Simulation summary

With DFT (PBE), we obtain for a two-dimensional crystal of CdPbBr4 a conduction-band effective mass of 0.54 m_e.